Computed values

HSE06 run on Hg3MoO6 [R-3] finished: calculated band gap = 1.46 eV